Computed values

* six-coordinate site of α-AlF3(01-12), reaction Al* + 3 F* + 3 NH3(g) → Al vacancy + Al(NH2)3(g) + 3 HF(g) at a top Al atom (originally bonded to 6 F), 1.92 nm² surface cell: ωB97M-V//r²SCAN+rVV10 (remark: r2SCAN+rVV10 missed its lab check on which materials etch) overall reaction energy per atom removed 8.46 eV
* beta-ZrF4 (-111), reaction Zr* + 4 F* + 4 HNMe2(g) → Zr vacancy + Zr(NMe2)4(g) + 4 HF(g) at a top Zr atom (originally bonded to 6 F), 1.80 nm² surface cell: ωB97M-V//r²SCAN+rVV10 (remark: r2SCAN+rVV10 missed its lab check on which materials etch) overall reaction energy per atom removed 7.67 eV